Crystal & Symmetry & System & Functional & Remark & Result \\
\hline
Mo & - & Ag_Mo center & DFT-PBEsol & this method missed its lab check & defect relaxation volume 1.1 Å^3; formation energy sensitivity to equibiaxial tensile strain in the (110) plane, ∂E_form/∂ε -21 meV/%; strain derivative of the defect formation energy under uniaxial tension along [100] -9 meV/% \\
monoclinic HfO2 & P21/c & Si on Hf's site next to a vacancy of O, in its lowest form at each charge & DFT (r2SCAN) & not checked against measurements & defect relaxation volume for q = 0 2.5 Å^3; formation energy sensitivity to equibiaxial tensile strain in the (001) plane for the defect with charge 0, ∂E_form/∂ε 27 meV/%; dE_f/dε (uniaxial stress ∥ [100], tensile ε > 0, q = 0) 9 meV/% \\
fluorite-type CoSi2 & No. 225 & Cu_Co center & DFT-PBEsol & not checked against measurements & defect relaxation volume 3.2 Å^3; formation energy sensitivity to equibiaxial tensile strain in the (001) plane, ∂E_form/∂ε -31 meV/%; strain derivative of the defect formation energy under uniaxial tension along [100] -10 meV/% \\
GaN & - & Rh_Ga center, ground-state structure at each charge state q & DFT (r2SCAN) & not checked against measurements & defect relaxation volume for q = 0 4.3 Å^3; formation energy sensitivity to equibiaxial tensile strain in the (001) plane for the defect with charge 0, ∂E_form/∂ε -150 meV/%; dE_f/dε (uniaxial stress ∥ [100], tensile ε > 0, q = 0) -51 meV/% \\